Calculated properties

r2SCAN+rVV10 run on mono-Cl-terminated Si(100)-(2×1) (one Cl bonded to each dimer atom), etch step (*Si)SiCl3 → *SiCl + SiCl2(g) (SiCl2 leaving; once the site has reacted with 2 Cl2; Ge in place of one of the site's Si neighbours), cell area 1.18 nm² (remark: includes the strain of a crowded layer) finished: length of the newly formed Si-Cl bond in the product = 2.17 Å
r2SCAN+rVV10 run on α-quartz SiO2(10-10) with 7.6 vicinal silanols per nm², etch step (*O)3Si(OH) + HCl(g) → (*O)3SiCl + H2O(g) (HCl replacing OH), in-plane cell area of 1.31 nm² finished: length of the newly formed Si–Cl bond in the product = 2.03 Å